DFT results

CGe2Si3 in I-4m2, substitutional P impurity at the C site, sublattice concentration 1/5
functional: PBE+D3(BJ)
energy of substitution: -2.14 eV

K2Te in Fm-3m, (111) surface, 9.5 Å film
functional: HSE06@PBE
CBM depth below vacuum: 1.30 eV